{"compound": "gas-phase dissociative ionization e⁻ + GeCl(NMe2)2 → GeCl(NMe2) + NMe2⁺ + 2 e⁻", "method": "r2SCAN-D4//ωB97X-D3(BJ)", "remark": "not checked against measurements; a ground state's spin is unsure; the ion is taken intact, though it has a lower isomer", "thermodynamic energy threshold E_thr at 0 K [eV]": 9.51}
{"compound": "amorphous InGaZnO4", "system": "O atom (bonded to 5 Zn; 3.06 Å from the defect) at interstitial H (charge -1; as a hydroxyl; nearest metals Zn at 2.5 Å, Ga at 2.7 Å, Zn at 2.7 Å, In at 2.8 Å and Zn at 2.8 Å)", "method": "LAK on r2SCAN geometries", "remark": "such values missed their lab check; a learned potential made the glass; metals trap two of the electrons, and in HSE06 such forms are almost never as stable as charge +1; includes a lasting rearrangement of the glass", "¹⁷O quadrupole coupling C_Q (eQV_zz/h) [MHz]": 1.71}
{"compound": "β-Ga2O3", "space_group": "C2/m", "system": "Mn interstitial (Mn(i))", "method": "DD-RSH-CAM", "remark": "a lower state may be missing; a charge may not be stable; this method missed its lab check on levels", "ZPL of the conduction-band-to-defect transition (initial charge state +3) [eV]": 3.83, "lattice relaxation energy for electron capture by the +3 charge state [eV]": 1.84, "Eem (radiative e⁻ capture, initial charge +3) [eV]": 1.99, "emission FWHM at 300 K for electron capture in charge state +3 [eV]": 0.90}
{"compound": "clean Si(100)-p(2×2) surface with asymmetric dimers", "system": "surface Si atom (bonded to 3 Si, and to Si of the adsorbate; 0.3 Å below the adsorbate-free surface's top heavy atom) beside reacted SiMe2Cl2 (split into C2H6ClSi (on Si) and Cl (on Si)), θ = 0.85 nm⁻²", "method": "PBEsol ΔSCF on r2SCAN+rVV10 geometries", "remark": "its lab check passed, but had no case like this; other products may be lower", "Si 2p3/2 core-electron binding energy (CEBE) from the adsorbate-free substrate's vacuum level on a scale anchored to one measured line [eV]": 104.40, "Si 2p3/2 core-level shift with respect to the substrate line [eV]": 0.06}
{"compound": "3C-SiC", "system": "Fe on the Si site (FeSi), -1 charge state with 5 unpaired e⁻", "method": "DFT-PBEsol", "remark": "its small supercell probably lowers the symmetry", "Fe self-force constant along the softest principal axis [eV/Å²]": 16.4, "on-site force constant of Fe along the intermediate principal axis [eV/Å²]": 16.7, "largest eigenvalue of the on-site force-constant matrix of Fe [eV/Å²]": 16.7}
{"compound": "3-cation-layer free-standing (110) slab of α-PbO2-structured GeO2 (Pbcn)", "system": "hkl relative to a 4.3 Å × 5.3 Å × 4.8 Å cell, unpassivated", "method": "LDA on r2SCAN+rVV10 geometries", "remark": "not checked against measurements", "specific surface energy (mean of both faces) [J/m2]": 1.52, "relative energy with respect to the bulk rutile phase (P42/mnm) [meV per cation]": 607.7, "parent-crystal energy referenced to the bulk P42/mnm rutile phase [meV per cation]": 91.3, "absolute electrostatic potential energy difference between the vacuum regions on either side of the slab [eV]": 0.00}
{"compound": "clean NiSi(010) slab (Miller indices referred to the Pnma cell with b shortest)", "system": "Cl atom (bonded to Mo, and to Ni of the surface) of intact adsorbed MoOCl4, θ = 0.89 nm⁻²", "method": "r2SCAN on r2SCAN+rVV10 geometries", "remark": "the thin slab distorts; the surface is metastable, as it has a lower form; at best metastable, as a reacted form is lower", "net Bader charge of the chlorine atom in the ground state [e]": -0.51, "final-state partial charge on Cl from Bader analysis, including the charge of the core hole [e]": -0.01, "adsorbate's uptake of Bader electrons in response to core ionisation (overstates the charge transfer)": 0.73}
{"compound": "two-atom system of uncharged Sb and La in free space", "system": "lowest state identified, negative values mean the lanthanum end is negative", "method": "scalar-relativistic r2SCAN", "permanent dipole moment (PDM) at R = 0.35 Å [D]": 1.57, "permanent dipole moment (PDM) at R = 0.4 Å [D]": 1.13, "permanent dipole moment (PDM) at R = 0.45 Å [D]": 1.38, "permanent dipole moment (PDM) at R = 0.5 Å [D]": 0.11, "permanent dipole moment (PDM) at R = 0.6 Å [D]": 1.76, "permanent dipole moment (PDM) at R = 0.7 Å [D]": -0.16}
{"compound": "amorphous Si3N4", "system": "one Ne atom, at one cell's bottleneck, in a ring of 5 Si and 5 N atoms, centred 2.01 Å from the nearest atom of the undisturbed glass, closest contact Ne to N 2.23 Å", "method": "rev-vdW-DF2 on r2SCAN+rVV10 geometries", "remark": "not checked against measurements; a learned potential made the glass", "gas permeation barrier, taken as the maximum insertion energy along the easiest path through the glass with respect to the free gas [eV]": 2.95, "overall diffusion barrier along the optimal minimum-energy path (MEP) through the glass, referenced to the lowest-energy site [eV]": 2.75}
{"compound": "Ni2Si", "space_group": "Pnma", "system": "(012) facet, outer planes as cut: Si/Si/Ni/Ni at depths of 0.0/0.1/0.4/0.5 Å, axes: 5.0 × 3.7 × 7.0 Å", "method": "rev-vdW-DF2", "remark": "not checked against measurements", "work function Φ [eV]": 5.11, "expt.": "Ni2Si (Pnma): work function 4.9 eV"}
{"compound": "ferroelectric orthorhombic HfO2", "system": "O self-interstitial (O(i)), lowest-energy configuration for each charge state", "method": "DD-r2SCAN", "remark": "not checked against measurements", "defect relaxation volume for q = 0 [Å^3]": 6.4, "slope of the defect formation energy versus biaxial strain in the (001) plane (tensile positive) for charge state 0 [meV/%]": -41, "formation energy change per unit tensile strain under [100] uniaxial stress, defect charge 0 [meV/%]": -18}
{"compound": "sinoite (Si2N2O)", "system": "antisite N on the O sublattice (NO), charge +1, spin 1, about Cs symmetry, nucleus: O with 2 Si at 1.62 to 1.63 Å, 5.18 Å from the atom with the most spin, mean of 2 alike", "method": "DFT-HSE06", "remark": "HSE06, which gave the structure, may spread the hole too far", "¹⁷O A-tensor eigenvalue of smallest magnitude [MHz]": -1.10, "oxygen-17 hyperfine interaction tensor eigenvalue with the middle absolute value [MHz]": -1.17, "principal component of A(¹⁷O) with the largest absolute value [MHz]": -2.20, "A_iso^core(¹⁷O) [MHz]": 0.23}